Computed values

bare germanium (001) wafer surface, 2×1 reconstructed, neutral Se atom on Ge's site, surface cell area 1.28 nm²
functional: r²SCAN+rVV10
avg. Se-host bond length (top atomic layer): 2.56 angstrom
mean distance from Se in the second atomic layer to its bonded host neighbours: 2.59 angstrom
⟨d(Se–host)⟩, layer 3, between dimer rows: 2.63 angstrom
average Se bond length to host neighbours, layer 3 (under a dimer row): 2.57 angstrom
d̄(Se–host), fourth layer, inter-row site: 2.63 angstrom
average Se–host bond length for Se in the sixth atomic layer: 2.61 angstrom